| compound | symmetry | system | functional | size of cubic forces relative to harmonic forces in per cent for classical thermal motion | percentage of the inverse lifetime of heat-carrying phonons due to four-phonon collisions | percentage of lattice thermal conductivity from wave-like tunnelling |
|---|---|---|---|---|---|---|
| Ba2MgReN4 | P21/m | at 600 K | r2SCAN | 24 | 10 | 10 |
| Bi2MnSnO6 | R3 | at 300 K | r2SCAN+U | 16 | 12 | 16 |